Calculated properties

- Mo2CoAs3 (space group P21/m): r2SCAN meta-GGA maximum magnetic moment on an individual atom 1.41 μB, saturation magnetic polarisation Js 0.00 T, modulus of the electron spin polarization P(EF) 0.00 %, FM stabilisation energy against the most favourable competing order -25 meV per magnetic atom
- Mn2GaB2 (space group R-3m): BEEF-vdW maximum magnetic moment on an individual atom 2.01 μB, saturation magnetic polarisation Js 0.00 T, modulus of the electron spin polarization P(EF) 0.00 %, FM stabilisation energy against the most favourable competing order -36 meV per magnetic atom
- Mn3O2(TeO3)2 (space group C2/c): r2SCAN+U+rVV10 (remark: the magnetic order is undecided) maximum magnetic moment on an individual atom 4.13 μB, saturation magnetic polarisation Js 0.20 T, FM stabilisation energy against the most favourable competing order -19 meV per magnetic atom
- Ti3V8CrB4C8 (space group Amm2): r2SCAN meta-GGA maximum magnetic moment on an individual atom 1.53 μB, saturation magnetic polarisation Js 0.00 T, modulus of the electron spin polarization P(EF) 0.00 %, FM stabilisation energy against the most favourable competing order -30 meV per magnetic atom
- MnIr2 (space group Cmcm): r2SCAN meta-GGA maximum magnetic moment on an individual atom 3.35 μB, saturation magnetic polarisation Js 0.00 T, modulus of the electron spin polarization P(EF) 0.00 %, FM stabilisation energy against the most favourable competing order -144 meV per magnetic atom
- Ni7MnO8 (space group Fm-3m): r2SCANh maximum magnetic moment on an individual atom 4.15 μB, saturation magnetic polarisation Js 0.24 T, FM stabilisation energy against the most favourable competing order -110 meV per magnetic atom
- Ca8Ni15SiO24(O2)8 (space group Pm): r2SCAN+U (remark: the magnetic order is undecided) maximum magnetic moment on an individual atom 1.62 μB, saturation magnetic polarisation Js 0.00 T, FM stabilisation energy against the most favourable competing order -7 meV per magnetic atom
- Ni6GaO8 (space group Fm-3m): r2SCAN meta-GGA maximum magnetic moment on an individual atom 1.54 μB, saturation magnetic polarisation Js 0.00 T, modulus of the electron spin polarization P(EF) 0.00 %, FM stabilisation energy against the most favourable competing order -78 meV per magnetic atom
- CaGd3Tb4N8 (space group R-3m): r2SCAN meta-GGA (remark: 4f moments left out) maximum magnetic moment on an individual atom 6.90 μB, saturation magnetic polarisation Js 0.97 T, modulus of the electron spin polarization P(EF) 86 %, FM stabilisation energy against the most favourable competing order 22 meV per magnetic atom
- Co5Ga4Ge (space group R-3m): r2SCAN meta-GGA maximum magnetic moment on an individual atom 0.84 μB, saturation magnetic polarisation Js 0.00 T, modulus of the electron spin polarization P(EF) 0.00 %, FM stabilisation energy against the most favourable competing order -13 meV per magnetic atom
- Ba12Ru2O15 (space group C2/m): r2SCAN meta-GGA maximum magnetic moment on an individual atom 1.45 μB, saturation magnetic polarisation Js 0.02 T, modulus of the electron spin polarization P(EF) 99 %, FM stabilisation energy against the most favourable competing order -31 meV per magnetic atom
- La3Cu5 (space group R-3m): r2SCAN meta-GGA (remark: the magnetic order is undecided) maximum magnetic moment on an individual atom 0.14 μB, saturation magnetic polarisation Js 0.03 T, modulus of the electron spin polarization P(EF) 0.00 %
- KNaLa2V2O8 (space group P21/m): r2SCAN meta-GGA (remark: the magnetic order is undecided) maximum magnetic moment on an individual atom 0.68 μB, saturation magnetic polarisation Js 0.11 T, FM stabilisation energy against the most favourable competing order 1 meV per magnetic atom
- Gd20O23(O2)7 (space group C2/m): r2SCAN+rVV10 maximum magnetic moment on an individual atom 6.84 μB, saturation magnetic polarisation Js 0.00 T, FM stabilisation energy against the most favourable competing order -3 meV per magnetic atom
- La5Pd3 (space group I4/mcm): r2SCAN meta-GGA maximum magnetic moment on an individual atom 0.14 μB, saturation magnetic polarisation Js 0.08 T, modulus of the electron spin polarization P(EF) 11 %, FM stabilisation energy against the most favourable competing order 9 meV per magnetic atom
- MnCl2 (manganous chloride) (space group P-3m1): r2SCAN+rVV10 maximum magnetic moment on an individual atom 4.44 μB, saturation magnetic polarisation Js 0.00 T, FM stabilisation energy against the most favourable competing order -4 meV per magnetic atom
- CoPt3 (space group Cmmm): r2SCAN meta-GGA maximum magnetic moment on an individual atom 2.20 μB, saturation magnetic polarisation Js 0.54 T, modulus of the electron spin polarization P(EF) 20 %, FM stabilisation energy against the most favourable competing order 5 meV per magnetic atom [experimental value: CoPt3 (Cu3Au type, Pm-3m): ordered moment 1.64 μB (for Co, atomically ordered); CoPt3 (Pm-3m): saturation magnetisation 0.377 T]
- LiRh3O6 (space group Pnma): r2SCAN meta-GGA (remark: the magnetic order is undecided) maximum magnetic moment on an individual atom 0.30 μB, saturation magnetic polarisation Js 0.00 T, modulus of the electron spin polarization P(EF) 0.00 %, FM stabilisation energy against the most favourable competing order -3 meV per magnetic atom
- Ti2V4O13 (space group C2/m): r2SCAN meta-GGA (remark: the magnetic order is undecided) maximum magnetic moment on an individual atom 0.57 μB, saturation magnetic polarisation Js 0.10 T, FM stabilisation energy against the most favourable competing order 0.0 meV per magnetic atom
- MnGa14SnAs16 (space group I-42m): r2SCAN meta-GGA maximum magnetic moment on an individual atom 4.11 μB, saturation magnetic polarisation Js 0.00 T, FM stabilisation energy against the most favourable competing order -2 meV per magnetic atom
- Mn2Co11Pt7 (space group P-1): r2SCAN meta-GGA maximum magnetic moment on an individual atom 3.77 μB, saturation magnetic polarisation Js 1.42 T, modulus of the electron spin polarization P(EF) 52 %, FM stabilisation energy against the most favourable competing order 18 meV per magnetic atom
- Tl12Ru12O41 (space group P3m1): r2SCAN meta-GGA (remark: the magnetic order is undecided) maximum magnetic moment on an individual atom 1.13 μB, saturation magnetic polarisation Js 0.00 T, modulus of the electron spin polarization P(EF) 0.00 %
- Ni11Ge3Se2 (space group I4/mmm): r2SCAN+rVV10 (remark: the magnetic order is undecided) maximum magnetic moment on an individual atom 0.26 μB, saturation magnetic polarisation Js 0.00 T, modulus of the electron spin polarization P(EF) 0.00 %, FM stabilisation energy against the most favourable competing order -0.8 meV per magnetic atom
- Li5Mn6O16 (space group R32): r2SCAN meta-GGA maximum magnetic moment on an individual atom 2.34 μB, saturation magnetic polarisation Js 0.66 T, modulus of the electron spin polarization P(EF) 100 %, FM stabilisation energy against the most favourable competing order 11 meV per magnetic atom